Calculated properties

- triclinic BaZnP2O7 (P-1), point defect Al_Zn: r2SCAN with HSE06 band edges E(0/+1) - E_VBM 5.33 eV, donor ionization energy (0/+1) 1.18 eV
- orthorhombic BaCaO2 (Pnma), point defect Ca_Ba, in the growth environment that most promotes this defect: r2SCAN with HSE06 band edges formation energy at the VBM for charge state +2 0.21 eV, formation energy at the VBM for charge state +1 0.21 eV, formation energy at the VBM for charge state 0 0.86 eV
- orthorhombic Sc2SbSe (Pmmn), (001) surface plane, terminated by Se over 2 Sc: DFT (r2SCAN) surface energy 0.75 J m⁻²
- orthorhombic Ba2BiInS5 (Cmc2_1), (010) surface plane, terminated by S over S: r2SCAN+rVV10 surface energy 0.62 J m⁻²